Calculated properties

CH4 adsorbed on Si-terminated NiSi2(111) / r²SCAN+rVV10//rev-vdW-DF2 (remark: the same calculation in rev-vdW-DF2 missed its lab check on binding energies) / harmonic free energy of adsorption at 10 Pa (200 °C) 0.65 eV / harmonic free energy of adsorption at 10 Pa (300 °C) 0.80 eV / harmonic free energy of adsorption at 10 Pa (400 °C) 0.94 eV
BH$_{3}$* on W(110) / rev-vdW-DF2 (remark: this method missed its lab check on binding energies) / harmonic free energy of adsorption at 10 Pa (200 °C) -1.94 eV / harmonic free energy of adsorption at 10 Pa (300 °C) -1.69 eV / harmonic free energy of adsorption at 10 Pa (400 °C) -1.44 eV
CH3CH(CH3)CH3 adsorbed on Ru(10-15) / optB88-vdW//rev-vdW-DF2 (remark: the same calculation in rev-vdW-DF2 missed its lab check on binding energies) / harmonic free energy of adsorption at 10 Pa (200 °C) 0.39 eV / harmonic free energy of adsorption at 10 Pa (300 °C) 0.63 eV / harmonic free energy of adsorption at 10 Pa (400 °C) 0.86 eV
AlCpCl2 adsorbed on Al/Ir-terminated IrAl(110) / optB88-vdW//rev-vdW-DF2 (remark: the same calculation in rev-vdW-DF2 missed its lab check on binding energies) / harmonic free energy of adsorption at 10 Pa (200 °C) -1.41 eV / harmonic free energy of adsorption at 10 Pa (300 °C) -1.10 eV / harmonic free energy of adsorption at 10 Pa (400 °C) -0.79 eV
O$_{2}$* on Ir(111) / optB88-vdW//rev-vdW-DF2 (remark: the same calculation in rev-vdW-DF2 missed its lab check on binding energies) / harmonic free energy of adsorption at 10 Pa (200 °C) -0.38 eV / harmonic free energy of adsorption at 10 Pa (300 °C) -0.12 eV / harmonic free energy of adsorption at 10 Pa (400 °C) 0.12 eV
SiH$_{3}$Cl on the Si-terminated C49-TiSi$_{2}$(021) surface (a < c < b) / optB88-vdW//rev-vdW-DF2 (remark: the same calculation in rev-vdW-DF2 missed its lab check on binding energies) / harmonic free energy of adsorption at 10 Pa (200 °C) 0.77 eV / harmonic free energy of adsorption at 10 Pa (300 °C) 1.01 eV / harmonic free energy of adsorption at 10 Pa (400 °C) 1.24 eV
SiH3Cl adsorbed on Mo/Si-terminated tetragonal MoSi2(110) / RPBE//rev-vdW-DF2 (remark: the same calculation in rev-vdW-DF2 missed its lab check on binding energies) / harmonic free energy of adsorption at 10 Pa (200 °C) 0.50 eV / harmonic free energy of adsorption at 10 Pa (300 °C) 0.74 eV / harmonic free energy of adsorption at 10 Pa (400 °C) 0.99 eV
Mo(C6H6)2 adsorbed on Mo(321) / rev-vdW-DF2 (remark: this method missed its lab check on binding energies) / harmonic free energy of adsorption at 10 Pa (200 °C) -3.69 eV / harmonic free energy of adsorption at 10 Pa (300 °C) -3.43 eV / harmonic free energy of adsorption at 10 Pa (400 °C) -3.17 eV
surface-bound HCHO on IrSi (011) in the b < a < c axis setting, Si-terminated / rev-vdW-DF2 (remark: this method missed its lab check on binding energies) / harmonic free energy of adsorption at 10 Pa (200 °C) -0.51 eV / harmonic free energy of adsorption at 10 Pa (300 °C) -0.24 eV / harmonic free energy of adsorption at 10 Pa (400 °C) 0.02 eV
SiCl$_{2}$F$_{2}$ on the Ni/Si-terminated (111) surface of NiSi / optB88-vdW//rev-vdW-DF2 (remark: the same calculation in rev-vdW-DF2 missed its lab check on binding energies) / harmonic free energy of adsorption at 10 Pa (200 °C) 0.77 eV / harmonic free energy of adsorption at 10 Pa (300 °C) 1.00 eV / harmonic free energy of adsorption at 10 Pa (400 °C) 1.23 eV
RuI3 adsorbed on Ru/Si-terminated CsCl-type RuSi(110) / rev-vdW-DF2 (remark: this method missed its lab check on binding energies) / harmonic free energy of adsorption at 10 Pa (200 °C) -3.92 eV / harmonic free energy of adsorption at 10 Pa (300 °C) -3.60 eV / harmonic free energy of adsorption at 10 Pa (400 °C) -3.29 eV
AlHI$_{2}$ on the Al-terminated (100) surface of RuAl / rev-vdW-DF2 (remark: this method missed its lab check on binding energies) / harmonic free energy of adsorption at 10 Pa (200 °C) -1.39 eV / harmonic free energy of adsorption at 10 Pa (300 °C) -1.11 eV / harmonic free energy of adsorption at 10 Pa (400 °C) -0.83 eV
HCHO on the N/Ti-terminated (100) surface of TiN / RPBE//rev-vdW-DF2 (remark: the same calculation in rev-vdW-DF2 missed its lab check on binding energies) / harmonic free energy of adsorption at 10 Pa (200 °C) 0.59 eV / harmonic free energy of adsorption at 10 Pa (300 °C) 0.84 eV / harmonic free energy of adsorption at 10 Pa (400 °C) 1.10 eV
cyclo-[CH$_{2}$CH$_{2}$CH$_{2}$CH$_{2}$CH$_{2}$] on Al-terminated Al$_{3}$Ti(110) / rev-vdW-DF2 (remark: this method missed its lab check on binding energies) / harmonic free energy of adsorption at 10 Pa (200 °C) 0.75 eV / harmonic free energy of adsorption at 10 Pa (300 °C) 0.97 eV / harmonic free energy of adsorption at 10 Pa (400 °C) 1.20 eV
CpH adsorbed on Al-terminated Al3Ta(110) / r²SCAN+rVV10//rev-vdW-DF2 (remark: the same calculation in rev-vdW-DF2 missed its lab check on binding energies) / harmonic free energy of adsorption at 10 Pa (200 °C) 0.42 eV / harmonic free energy of adsorption at 10 Pa (300 °C) 0.68 eV / harmonic free energy of adsorption at 10 Pa (400 °C) 0.95 eV
SiH$_{2}$I$_{2}$ adsorbed on the Si-terminated TiSi(210) surface (b < c < a) / rev-vdW-DF2 (remark: this method missed its lab check on binding energies; some starts fell apart, so it may be short-lived) / harmonic free energy of adsorption at 10 Pa (200 °C) -0.78 eV / harmonic free energy of adsorption at 10 Pa (300 °C) -0.51 eV / harmonic free energy of adsorption at 10 Pa (400 °C) -0.25 eV